Lu-substituted wurtzite Al$_{0.75}$Sc$_{0.25}$N (8.33% cation-site substitution), stress-free, Al$_{32}$Sc$_{12}$Lu$_4$N$_{48}$ SQS supercell, one configuration by HSE06 (remark: the same calculation in r2SCAN+rVV10 missed its lab check) → basal-plane high-frequency permittivity ε$_∞$,11, 3 ∥ c 4.76, ε$_∞$ parallel to c 4.96
ZnO (wurtzite), Na content 8.33% and In content 8.33% of cation sites, stress-free, Zn$_{40}$Na$_4$In$_4$O$_{48}$ SQS supercell, one configuration by PBEsol (remark: the same calculation in r2SCAN+rVV10 missed its lab check; the gap is narrow, which makes responses unsure) → basal-plane high-frequency permittivity ε$_∞$,11, 3 ∥ c 5.66, ε$_∞$ parallel to c 5.63